## Cd1 Mg1 Te4 Zn2 in I-4, no. 82
LDA results
computed E_gap: 1.1 eV

## LiThNS in R-3m
r2SCAN results
hole conductivity effective mass (directional harmonic mean): 1.017 m0

## Al2 In1 P2 Sb1 in P3m1, no. 156
LDA results
density of states within about 0.2 eV of the Fermi energy: 0.126 states/eV per atom

## F2 O6 P2 Ti1 in P-3m1, no. 164, (0001) biaxial strain, ε = -1.5%
r²SCAN+D3(BJ) results
volume per atom: 13 A^3/atom